gas-phase dissociation AlMe2Cl → AlMe2 + Cl
functional: B2GP-PLYP-D3(BJ)//ωB97X-D3(BJ)
remark: not checked against measurements
D_0: 5.23 eV

Ge–O bond cleavage in Ge(OH)3-OSi(OH)3, a cluster model of oxidized SiGe, via acidic hydrolysis with H3O⁺ in aqueous solution, 3 additional explicit water molecules, 1 M etchant, associative mechanism
functional: PBE0-D3(BJ)/SMD//B3LYP-D4
remark: this method missed its lab check; in ωB97M-V/SMD it lies below a neighboring minimum, so is no barrier from that side; probably too high, as the hydronium must stay beside the bond
activation free energy from the separated reactants to the first transition state (Ge–O bond formation) at 25 °C: 42.6 kJ mol⁻¹
G(TS2) − G(separated reactants) for H transfer at 25 °C: 61.5 kJ mol⁻¹
Gibbs energy ΔG at 25 °C of transition state 3 (germanium–oxygen bond cleavage accompanied by hydrogen transfer) referenced to infinitely separated reactants: 60.6 kJ mol⁻¹

aqueous InCl2(H2O)-AsH2 + HF reaction (In–As cleavage, InAs cluster model), 3 additional explicit waters, etchant concentration 1 mol/L, via initial coordination of the entering group to the metal
functional: LC-ωPBE-D3(BJ)/SMD//B3LYP-D4
remark: this method missed its lab check; the change with temperature is unreliable; the metal has fewer neighbors than in many solids, so may react far more easily than its film; the metal may hold too few waters; ωB97M-V's barriers on metals are below measured ones
log10 of the pseudo-first-order Eyring rate constant per bond in s⁻¹ at 80 °C and 1 mol/L etchant: 3.9

H2PO4⁻-assisted reaction SiF3-OSiH3 + H2O (aq, Si-O cleavage, SiO2 cluster model), 3 additional explicit water molecules, 1 M etchant, associative mechanism
functional: ωB97M-V/SMD//B3LYP-D4
remark: this method missed its lab check
ΔEel(separated reactants → reactant complex): -26.6 kJ mol⁻¹
electronic energy of the first transition state (Si-O bond formation) relative to the separated reactants: -24.1 kJ mol⁻¹
electronic energy ΔE of the first intermediate (an adduct) with the separated reactants as zero: -48.5 kJ mol⁻¹
electronic energy of TS2 (2 H transfers) relative to the separated reactants: -46.0 kJ mol⁻¹
ΔE_elec of INT2 (adduct) vs. separated reactants: -75.6 kJ mol⁻¹
ΔE(TS3, H transfer) relative to isolated reactants: -34.7 kJ mol⁻¹

isolated neutral Ba–Hf atom pair, lowest electronic state found, relative to the separated-atom limit
functional: scalar-relativistic ωB97M-V
remark: not checked against measurements; lacks spin-orbit coupling, which matters here
interaction potential at an internuclear distance of 1.1 Å: 202.3 eV
interaction potential at an internuclear distance of 1.2 Å: 135.1 eV
interaction potential at an internuclear distance of 1.3 Å: 91.56 eV
interaction potential at an internuclear distance of 1.4 Å: 61.80 eV
interaction potential at an internuclear distance of 1.5 Å: 41.88 eV
interaction potential at an internuclear distance of 1.6 Å: 28.49 eV

aqueous half-reaction [Ce(C2H4O2)(OH)(H2O)7]³⁺ + e⁻ ⇌ [Ce(C2H3O2)(H2O)7]²⁺ + H2O, ligand, in any protonation state: acetate
functional: LC-ωPBE-D3(BJ)/SMD//B3LYP-D4 with no outer waters and a literature proton hydration energy
remark: the same calculation in ωB97M-V/SMD missed its lab check; the method's mean absolute error on like measurements is 0.44 V
standard reduction potential on the SHE scale: 2.77 V

Ru(0001) with 1 ML of H in fcc hollow sites, aniline adsorbed, 10 Pa gas pressure, 1.01 nm² cell
functional: transition-state theory on rev-vdW-DF2//r²SCAN+rVV10
remark: not checked against measurements
log10(equilibrium coverage) of the molecularly adsorbed species at 250 °C, as a fraction of sites and with reactions neglected: -6.7

O2 adsorbed on fluorinated β-Ga2O3(010), with 2.9 terminal F and 8.7 bridging F per nm², coverage 0.73 per nm², intact
functional: HSE06-D3//r²SCAN+rVV10
remark: not checked against measurements; the surface is metastable, as it has a lower form
adsorption energy (negative if bound): -0.16 eV